Calculated properties

Formula	System	Method	Remark	Adsorption energy for molecular (undissociated) adsorption, negative if favorable [eV]
methylated a-SiO₂ representing SiOCH, with surface densities of 2.8 nm⁻² for Si-CH₃ and 1.4 nm⁻² for OH	(cyclopentadienyl)tris(dimethylamido)hafnium adsorbed, in-plane cell area 1.45 nm²	rev-vdW-DF2//r2SCAN+rVV10	not checked against measurements; one patch of a glass that a learned potential made; the slab may have a lower form	-0.91